ZnFeLa2C (P4/mmm), Ni_Zn, on 1 of 6 sublattice sites by MGGAC (remark: doubtful) → M_tot per cell 8.257 μ_B
Fe (iron) (Fm-3m) by HSE06 (remark: doubtful) → M_tot per cell 76.11 μ_B